First-principles data

- W5Mn4Ru (P4/mmm, No. 123), (001) face: r2SCAN meta-GGA work function 3.88 eV